DFT results

HSE06 on r2SCAN geometries run on amorphous Ga-Zn-O with Ga:Zn = 2:1, O atom (bonded to 1 Ga and 2 Zn; 3.68 Å from the defect) at interstitial H (charge +1; as a hydroxyl; nearest metals Ga at 2.3 Å, Zn at 2.6 Å, Zn at 2.6 Å, Ga at 3.0 Å and Zn at 3.3 Å) (remark: such values missed their lab check; a learned potential made the glass) finished: C_Q(¹⁷O) = 4.69 MHz
HSE06 on r2SCAN geometries run on amorphous In-Ga-O with In:Ga = 1:5, O atom (bonded to 1 In and 2 Ga; 3.17 Å from the defect) at interstitial H (charge +1; as a hydroxyl; nearest metals Ga at 2.3 Å, Ga at 2.5 Å, In at 2.8 Å, Ga at 2.8 Å and In at 3.3 Å) (remark: such values missed their lab check; a learned potential made the glass; includes a lasting rearrangement of the glass) finished: C_Q(¹⁷O) = 6.37 MHz
LAK on r2SCAN geometries run on amorphous In-Zn-O with In:Zn = 1:2, O atom (bonded to 1 In and 3 Zn; 3.22 Å from the defect) at an O vacancy (charge +2; the missing O was bonded to 2 In and 2 Zn; nearest metals Zn at 1.7 Å, In at 2.2 Å, In at 2.3 Å, Zn at 2.9 Å and Zn at 3.2 Å) (remark: such values missed their lab check; a learned potential made the glass) finished: C_Q(¹⁷O) = -2.16 MHz
r2SCAN run on amorphous Ga-Zn-O with Ga:Zn = 1:1, O atom (bonded to 2 Ga and 1 Zn; to 2 Ga and 2 Zn without the defect; 2.72 Å from the defect) at an O vacancy (charge 0; the missing O was bonded to 4 Zn; nearest metals Zn at 1.8 Å, Zn at 1.8 Å, Zn at 1.9 Å, Zn at 3.0 Å and Ga at 3.3 Å) (remark: such values missed their lab check; a learned potential made the glass) finished: C_Q(¹⁷O) = -3.41 MHz, electric-field-gradient (EFG) asymmetry η = 0.67
HSE06 on r2SCAN geometries run on amorphous Ga2O3, O atom (bonded to 3 Ga; 3.69 Å from the defect) at interstitial H (charge +1; as a hydroxyl; nearest metals Ga at 2.3 Å, Ga at 2.4 Å, Ga at 2.4 Å, Ga at 2.5 Å and Ga at 2.9 Å) (remark: such values missed their lab check; a learned potential made the glass) finished: C_Q(¹⁷O) = 5.95 MHz
r2SCAN run on amorphous In-Ga-Zn oxide (In:Ga:Zn = 2:1:2), O atom (of a hydroxyl; neighbours Zn at 2.03 Å (which has 4 O), In at 2.15 Å (6 O), In at 2.29 Å (6 O); H at 1.011 Å; 1.01 Å from the defect) at interstitial H (charge +1; as a hydroxyl; nearest metals In at 2.6 Å, Zn at 2.7 Å, In at 2.7 Å, Ga at 2.7 Å and In at 3.0 Å) (remark: such values missed their lab check; a learned potential made the glass) finished: C_Q(¹⁷O) = -4.13 MHz, electric-field-gradient (EFG) asymmetry η = 0.37
r2SCAN run on a-In–Ga–Zn–O with cation ratio In:Ga:Zn = 10:1:1, O atom (bonded to 3 In; 3.18 Å from the defect) at interstitial H (charge +1; as a hydroxyl; nearest metals Zn at 2.5 Å, In at 2.7 Å, In at 2.8 Å, In at 2.8 Å and In at 3.4 Å) (remark: such values missed their lab check; a learned potential made the glass) finished: C_Q(¹⁷O) = 4.60 MHz, electric-field-gradient (EFG) asymmetry η = 0.88
r2SCAN run on a-In–Ga–Zn–O with cation ratio In:Ga:Zn = 1:4:1, O atom (bonded to 3 Ga and 1 Zn; 3.77 Å from the defect) at an O vacancy holding two H (charge +2; as one H on metal and a hydroxyl; the missing O was bonded to 2 Ga and 1 Zn; nearest metals Ga at 1.8 Å, Ga at 1.9 Å, Zn at 2.6 Å, Ga at 2.9 Å and Ga at 3.7 Å) (remark: such values missed their lab check; a learned potential made the glass) finished: C_Q(¹⁷O) = -3.68 MHz, electric-field-gradient (EFG) asymmetry η = 0.39
HSE06 on r2SCAN geometries run on a-In–Ga–Zn–O with cation ratio In:Ga:Zn = 1:2:1, O atom (bonded to 1 In, 1 Ga and 1 Zn; 3.26 Å from the defect) at an O vacancy with one H 3.9 Å away (charge -1; as H on metal; the missing O was bonded to 1 In and 2 Ga; the metals nearest to the vacant site are In at 1.4 Å, Ga at 1.7 Å, Zn at 2.2 Å, Ga at 2.8 Å and Zn at 3.6 Å) (remark: such values missed their lab check; a learned potential made the glass; metals trap two of the electrons, and in HSE06 such forms are almost never as stable as charge +1) finished: C_Q(¹⁷O) = -3.77 MHz
r2SCAN run on amorphous In-Zn-O with In:Zn = 1:1, O atom (bonded to 2 In and 1 Zn; to 3 In and 1 Zn without the defect; 1.64 Å from the defect) at interstitial H (charge -1; as a hydroxyl; nearest metals In at 2.6 Å, Zn at 2.6 Å, In at 2.6 Å, In at 2.9 Å and Zn at 2.9 Å) (remark: such values missed their lab check; a learned potential made the glass; metals trap two of the electrons, and in HSE06 such forms are almost never as stable as charge +1; includes a lasting rearrangement of the glass) finished: C_Q(¹⁷O) = 2.25 MHz, electric-field-gradient (EFG) asymmetry η = 0.13
LAK on r2SCAN geometries run on a-In–Ga–Zn–O with cation ratio In:Ga:Zn = 1:1:4, O atom (bonded to 1 In, 2 Ga and 1 Zn at 1.87 to 2.25 Å), undefected host, quenched structure no. 6 (remark: such values missed their lab check; a learned potential made the glass) finished: C_Q(¹⁷O) = 1.88 MHz
LAK on r2SCAN geometries run on amorphous In-Zn-O with In:Zn = 1:3, O atom (bonded to 3 In; to 3 In and 1 Zn without the defect; 1.98 Å from the defect) at interstitial H (charge -1; as a hydroxyl; nearest metals In at 2.4 Å, In at 2.5 Å, Zn at 2.6 Å, Zn at 2.8 Å and In at 3.0 Å) (remark: such values missed their lab check; a learned potential made the glass; it may ionize in a larger cell; metals trap two of the electrons, and in HSE06 such forms are almost never as stable as charge +1; the sign means little, as η is near 1) finished: C_Q(¹⁷O) = 3.60 MHz
r2SCAN run on amorphous InGaZnO4, O atom (bonded to 1 In and 2 Ga; 2.65 Å from the defect) at an O vacancy holding one H (charge -1; as H on metal; the missing O was bonded to 1 In, 2 Ga and 1 Zn; nearest metals Ga at 1.5 Å, Zn at 1.7 Å, In at 2.4 Å, Ga at 2.5 Å and Ga at 2.9 Å) (remark: such values missed their lab check; a learned potential made the glass; it may ionize in a larger cell; metals trap two of the electrons, and in HSE06 such forms are almost never as stable as charge +1) finished: C_Q(¹⁷O) = 4.63 MHz, electric-field-gradient (EFG) asymmetry η = 0.49
HSE06 on r2SCAN geometries run on amorphous In-Ga-Zn oxide (In:Ga:Zn = 2:3:1), O atom (bonded to 2 Ga and 1 Zn; 3.31 Å from the defect) at an O vacancy (charge +2; the missing O was bonded to 2 Ga and 1 Zn; nearest metals Zn at 2.2 Å, In at 2.5 Å, Ga at 2.7 Å, Ga at 3.0 Å and Zn at 3.2 Å) (remark: such values missed their lab check; a learned potential made the glass) finished: C_Q(¹⁷O) = 5.89 MHz
r2SCAN run on amorphous Ga-Zn-O with Ga:Zn = 5:1, O atom (bonded to 3 Ga; 1.75 Å from the defect) at an O vacancy with one H 3.9 Å away (charge +1; as H on metal; the missing O was bonded to 3 Ga; the metals nearest to the vacant site are Ga at 1.8 Å, Ga at 2.1 Å, Ga at 2.4 Å, Ga at 2.9 Å and Ga at 3.2 Å) (remark: such values missed their lab check; a learned potential made the glass) finished: C_Q(¹⁷O) = 5.26 MHz, electric-field-gradient (EFG) asymmetry η = 0.74
r2SCAN with semicore states run on amorphous In-Zn-O with In:Zn = 5:1, O atom (bonded to 3 In and 1 Zn at 2.11 to 2.39 Å), undefected host, quenched structure no. 5 (remark: such values missed their lab check; a learned potential made the glass) finished: C_Q(¹⁷O) = -2.85 MHz